Computed values

[r2SCAN] cobalt aluminide (No. 221), compression ∥ [110], all other σij = 0 (remark: run without spin, though a magnetic state lies lower at the highest stress): σ_true (compression positive) at compressive strain ε = 12% = 33.3 GPa, σ_true (compression positive) at compressive strain ε = 13% = 32.9 GPa, σ_true (compression positive) at compressive strain ε = 14% = 31.3 GPa
[RPBE] germanium telluride (No. 160), polar rhombohedral structure, in compression along [2-1-10], other stresses relaxed: σ_true (compression positive) at compressive strain ε = 7.5% = 3.15 GPa, σ_true (compression positive) at compressive strain ε = 8% = 3.38 GPa, σ_true (compression positive) at compressive strain ε = 10% = 4.47 GPa, σ_true (compression positive) at compressive strain ε = 12% = 5.88 GPa
[PBEsol] tungsten carbide (No. 187), WC structure, under uniaxial compressive stress along [2-1-10]: σ_true (compression positive) at compressive strain ε = 12% = 118.4 GPa, σ_true (compression positive) at compressive strain ε = 14% = 147.1 GPa, σ_true (compression positive) at compressive strain ε = 16% = 178.3 GPa, σ_true (compression positive) at compressive strain ε = 18% = 202.5 GPa, σ_true (compression positive) at compressive strain ε = 20% = 214.7 GPa